DFT results

Q: What does RPBE + transition-state theory with r2SCAN vibrations give for Re2Al (I4/mmm) (0.2 at.% excess Al) (remark: the same calculation in r2SCAN missed its lab check on diffusion in compounds; a lower path may exist)?
A: The E_a(Re, ∥ c, 300 °C) for net transport, non-tracer is 5.17 eV, the log₁₀(D_c / cm² s⁻¹) for net Re transport at 100 °C (non-tracer) is -71.2, the log₁₀(D_c / cm² s⁻¹) for net Re transport at 300 °C (non-tracer) is -46.9 and the log₁₀(D_c / cm² s⁻¹) for net Re transport at 400 °C (non-tracer) is -40.1.